rev-vdW-DF2//r²SCAN+rVV10 gives the reaction RuCpEt(CO)2 → Ru(C5H5)(CO)2* + Et* (RuCpEt(CO)2 = dicarbonyl(cyclopentadienyl)(ethyl)ruthenium) at a full inhibitor layer of aniline (bound by aniline → C6H6N* + ½ H2; 4.5 per nm²), less one molecule per cell, on bare TiN(100) slab (in-plane cell area 1.78 nm²) (remark: not checked against measurements) a transition-state energy relative to the separated reactants of 0.83 eV, an activation energy from the adsorbed state of 1.40 eV, a shift of the transition-state energy by the inhibitor, inhibited less uninhibited surface, each at its best site of 0.88 eV and a final-state energy with products adsorbed, relative to reactants at infinite separation of 0.49 eV.